Computed values

Q: What does optB88-vdW//r²SCAN+rVV10 give for MoCl5 adsorbed on a full inhibitor layer of 3-hexyne (bound by hexyne + H* → C6H11*; 2.5 per nm²), less one molecule per cell, on amorphous HfO2 with 6.7 OH per nm² (1.19 nm² cell) (remark: not checked against measurements; one patch of a glass that a learned potential made)?
A: The molecular adsorption energy (negative if bound) is -1.49 eV.

Task: estimate the optB88-vdW//r²SCAN+rVV10 result for (cyclopentadienyl)trimethoxohafnium adsorbed on a full inhibitor layer of bis(dimethylamino)dimethylsilane (bound by SiMe2(NMe2)2 → SiC6H17N2* + ½ H2; 1.9 per nm²), less one molecule per cell, on clean ruthenium (0001) surface (surface cell area 1.57 nm²) (remark: not checked against measurements).
Answer: molecular adsorption energy (negative if bound) -1.33 eV

Q: What does optB88-vdW//r²SCAN+rVV10 give for (cyclopentadienyl)tris(dimethylamido)hafnium adsorbed on a full inhibitor layer of butanal (bound by butanal → C4H7O* + ½ H2; 4.0 per nm²) on clean tungsten (110) surface (surface cell area 1.48 nm²) (remark: not checked against measurements)?
A: The molecular adsorption energy (negative if bound) is -0.85 eV.

Task: estimate the ωB97M-V//r²SCAN+rVV10 result for MoO2Cl2 adsorbed on a full inhibitor layer of bis(dimethylamino)dimethylsilane (bound by SiMe2(NMe2)2 + H* → SiC4H12N* + C2H7N; 1.8 per nm²), less one molecule per cell, on amorphous Al2O3 with 7.2 OH per 100 Å² of surface (surface cell area 1.11 nm²) (remark: not checked against measurements; includes a rearrangement of the surface; one patch of a glass that a learned potential made; the slab has a lower form).
Answer: molecular adsorption energy (negative if bound) -1.40 eV